{"compound": "Mn₂BaSi₂", "space_group": "No. 139", "method": "r2SCAN", "mean atomic volume [Å^3/atom]": 20.7}